the Zr2ZnAl (010) surface (No. 38) (6.7-Å-thick slab) was studied in LDA, where its density of states within about 0.2 eV of the Fermi level equals 1.017 states/eV per atom.

Within PBEsol, Zr5S8 (C2/m) is found to have a density of states within about 0.4 eV of the Fermi level of 0.395 states/eV per atom.

ReO3 (No. 191) was studied in MACE-MPA-0 (machine-learned potential), where its formation energy equals -1.53 eV per atom. Measurements on ReO3 (Pm-3m) find a formation enthalpy of -605 kJ/mol (298 K).

Within HSE12, a sheet of TaSn2SSe5 (Cm) (1 layer) is found to have a computed band gap of 0.00 eV.

Within PBEsol, Pb6Se5Te (P-3m1) is found to have an elastic constant C33 of 74.14 GPa, an elastic constant C44 of 47.32 GPa, a Poisson's ratio (Hill average) of 0.261, a longitudinal speed of sound in a polycrystal of 3.303 km/s, a transverse speed of sound in a polycrystal of 1.878 km/s and an elastic Debye temperature of 201.8 K.

Neutral copper on the scandium site (Cu_Sc) in CaScCu2Ge2 (No. 164) (24-atom cell, chemical potentials of the pure elements) was studied in BEEF-vdW (remark: doubtful: it includes the strain energy of another functional's geometry), where its formation energy equals 2.43 eV.

Within r²SCAN, the (100) surface of SrMnIrP2 (I-4m2) (7.9 Å film) (remark: doubtful: it includes the strain energy of another functional's geometry) is found to have a surface energy of 0.94 J/m².

the BaPtZn (11-20) surface (No. 187) (13.2-Å-thick slab) was studied in HSE06 (remark: doubtful), where its density of states within about 0.2 eV of the Fermi level equals 0.321 states/eV per atom.

S substituting for N in MgGa2GeN4 (I-42m) (12.5% S) was studied in r²SCAN, where its lattice constant a equals 4.700 Å, its lattice constant c equals 9.078 Å and its change in volume per atom equals 8.714 %.

LaAgCuGe2 (I-4m2) was studied in SevenNet-0 (machine-learned potential), where its volume equals 20.0 Å³ per atom.

Be3HgS4 (No. 215) was studied in MACE-MPA-0 (machine-learned potential), where its longitudinal speed of sound in a polycrystal equals 5.297 km/s, its transverse speed of sound in a polycrystal equals 2.903 km/s and its elastic Debye temperature equals 374.2 K.

Within PBEsol, CaAu2SiGe (No. 42) is found to have a density of 9.147 g/cm³, a mean distance to the nearest neighbour of 2.611 Å, a mean distance from Ge to its 5 nearest neighbours of 2.580 Å and a mean distance from Si to its 5 nearest neighbours of 2.487 Å.

Within SevenNet-0 (machine-learned potential), AgSnSb (No. 216) is found to have a lowest optical phonon at the zone centre (negative if imaginary) of 54.01 cm⁻¹.

A zirconium-on-tantalum substitution (Zr_Ta) (14-fold site) in Ta2Se (No. 129) (substituted fraction x = 1/16) was studied in rev-vdW-DF2, where its density of states within about 0.4 eV of the Fermi level equals 0.581 states/eV per atom.

Within LAK, a neutral tantalum-site vacancy (V_Ta) in Sr3Ta2TiO9 (No. 164) (supercell of 30 atoms) is found to have a density of states within about 0.4 eV of the Fermi level of 0.392 states/eV per atom.

Within PBEsol, a neutral Al-on-Ta antisite (site 2 of 3) in Zr3Ta3Al2C4 (P3m1) (36-atom cell) is found to have a density of states within about 0.4 eV of the Fermi level of 0.327 states/eV per atom.